Li2SnWN4 (Pmn21)
functional: DFT-r2SCAN
total magnetic moment per atom: 0.00 μ_B/atom

monoclinic CaCuPt$_2$O$_6$ (C2/m, monoclinic)
functional: r²SCAN+U
remark: the magnetic order is undecided
total magnetic moment per atom: 0.00 μ_B/atom

orthorhombic Zn$_2$Ga$_2$O$_5$ (Cmcm, orthorhombic)
functional: DFT-HSE06
total magnetic moment per atom: 0.00 μ_B/atom

rhombohedral Sn$_2$Ge$_3$Te$_5$ (R3m, rhombohedral)
functional: r²SCAN+rVV10
total magnetic moment per atom: 0.00 μ_B/atom

orthorhombic ZnPt$_2$O$_5$ (Pnma, orthorhombic)
functional: DFT-HSE06
total magnetic moment per atom: 0.00 μ_B/atom

orthorhombic CaCo$_2$O$_4$ (Cmcm, orthorhombic)
functional: DFT-r2SCAN
remark: the magnetic order is undecided
total magnetic moment per atom: 0.00 μ_B/atom

Ca2FeOsO6 (Pna21)
functional: r²SCAN+U
total magnetic moment per atom: 0.00 μ_B/atom

triclinic Zn$_{11}$SiSb$_{10}$ (P1, triclinic)
functional: DFT-r2SCAN
total magnetic moment per atom: 0.00 μ_B/atom